At the r2SCAN meta-GGA level, Sc₆ZnP₂ (P-62m) shows a color coordinate L* of 73, an a* value of 4, a b* value of 13 and a C*_ab of 14.
According to r2SCAN+rVV10, Sc3In2Se6 (C2/m) has an interband ε_2 at 3 eV of 14 and an interband ε_2 at 5 eV of 10.
At the r2SCAN+U level, BaCoCr2O8 (C2/m) shows an effective electron mass in the b direction of 1.2 m0, a conduction-band effective mass at 3° from the a axis of 2.0 m0 and a m_e* (3° from c*) of 4.3 m0.
At the r2SCAN+rVV10 level, Cu2PdSiTe4 (I-42m) shows a calculated bandgap energy of 0.00 eV.
At the r2SCAN meta-GGA level, YW₂Fe₁₀ (Immm) shows a free-carrier plasma frequency of 2.49 eV, a root-mean-square Fermi velocity of 2.53 ×10⁵ m/s, a product of resistivity and mean free path of 22.8 ×10⁻¹⁶ Ω m², a min. plasma freq. of 2.18 eV, a maximum plasma frequency of 2.67 eV and a ρ × λ (best axis) of 20.3 ×10⁻¹⁶ Ω m².
According to HSE06 hybrid DFT, KCoRhSe₃ (P2₁/m) has a calculated E_g (direct) of 1.94 eV.
According to r2SCAN+U, Co₂GeO₄ (cobalt orthogermanate) (R-3m) has a magnetization M of 0.00 μB/atom.
At the r2SCAN meta-GGA level, Sr₃Mg₇Pd₄ (C2/m) shows a 4d orbital population per Pd atom (occupied states) of 9.7 and a band center ε_4d − E_F of occupied Pd states of -3.02 eV.
At the r2SCAN meta-GGA level, Ba₃CaPa₂O₉ (P-3m1) shows an effective mass of electrons of 13.00 m0.
At the r2SCAN meta-GGA level, FeZn2 (Cmcm) shows a μ_0M_s of 0.76 T and a spin polarization at the Fermi level of -10 %.
According to r2SCAN meta-GGA, Pd3Al7 (Im-3m) has an unscreened Drude plasma energy of 4.63 eV, a lowest plasmon energy ħω_pl of 16.68 eV, a fraction of incident sunlight absorbed by an opaque specimen of 38 %, a VLT (10 nm film) of 19 % and an avg. Im ε_inter for λ from 800 to 2500 nm of 36.
According to r2SCAN meta-GGA, BaZnF₄ (barium zinc fluoride) (Pnma) has an electron effective mass along [100] of 0.51 m0, an effective electron mass in the b direction of 0.53 m0 and an effective mass of electrons along the crystallographic c axis of 0.57 m0.